DFT results

crystal & space group & system & functional & remark & result \\
\hline
Mg$_2$Cd$_3$S$_3$Se$_2$(100) surface & Imm2 & 6.2 Å film & PBEsol & - & E$_{vac}$ − E$_{CBM}$ 3.9 eV \\
Be2CuGaTe4 & I-42m & - & MGGAC & - & theoretical widest band gap in the vicinity of the Fermi level 1.454 eV; theoretical gap between the highest occupied and lowest unoccupied levels 1.454 eV \\
Fe$_3$Co$_2$Ni$_5$ & P3m1 & - & HSE06 & - & density of electronic states g(E) within roughly 0.4 eV on either side of the Fermi level 0.461 states/eV per atom; degree of spin polarisation around E$_F$ -53.53 %; largest on-site spin moment 3.120 Bohr magnetons \\
AgCuInGaSe4 & I-4 & Pb substituting for Cu, 1 in 4 & SevenNet-l3i5 (machine-learned potential) & - & substitution energy 0.3 eV \\
CaCu3O4 & Cmmm & - & MACE-MPA-0 (machine-learned potential) & - & B$_0$ 96 GPa \\
ZrTi$_4$Mn(110) surface & C2/m & 7.8 Å film & r2SCAN & doubtful: the cells may differ in a second way, such as a distortion that only some of them made, so their differences needn't come from the stated change & surface energy 1.8 J/m^2 \\
Hf3Rh2PdGaAl2 & Amm2 & - & HSE06 & - & theoretical energy gap 0.0 eV \\
YRh3B2 & P6/mmm & - & r2SCAN-L & - & density of electronic states g(E) within roughly 0.4 eV on either side of the Fermi level 0.383 states/eV per atom \\
Sr3Pd3GaSn2 & Amm2 & - & PET-OMAD-S (machine-learned potential) & - & ΔE$_f$ -0.7 eV/atom \\
BaCuSn & C2/m & (010) surface, 8.7 Å film & r2SCAN & - & WF 3.3 eV \\
HfRhNiSn & F-43m & neutral Ni-on-Sn antisite, 32-atom cell, from the pure elements & rMS-RPBEl & doubtful: it includes the strain energy of another functional's geometry & E$_{form}$ 1.2 eV \\
Bi2InS4Cl & C2/m & Si substituting for Bi, 1 in 6 & PBEsol & doubtful: it relaxed to a cell whose proportions differ from the given one's by over 8% & net spin magnetic moment per cell 1 Bohr magnetons; largest on-site spin moment 0.259 Bohr magnetons \\
W$_4$B$_3$(110) surface & C2/m & 11.8 Å film & WC & - & WF 3.8 eV \\
KLi$_2$ScSb$_2$ & C2/m & - & PBEsol & - & volume per atom 25 A^3/atom \\
InGa$_3$N$_2$As$_2$ & Cmm2 & - & vdW-DF2 & - & density of electronic states g(E) within roughly 0.4 eV on either side of the Fermi level 0.134 states/eV per atom \\
Na5H4F & C2/m & (100) surface, 9.7 Å film & r2SCAN+D3(BJ)-ATM & - & ionization energy 4.1 eV \\